{"compound": "Ga4Te2SeS", "space_group": "P3m1", "system": "neutral Ga vacancy (site 4 of 4), 32-atom cell", "method": "PBE+D3(BJ)", "average nearest-neighbor outward relaxation at the defect site [Å]": -0.575, "greatest distance moved by any host atom [Å]": 1.213}
{"compound": "marcasite FeTe2", "space_group": "Pnnm", "system": "(010) surface, 12.3 Å film", "method": "r²SCAN", "remark": "doubtful: it includes the strain energy of another functional's geometry", "surface energy [J/m²]": 0.95}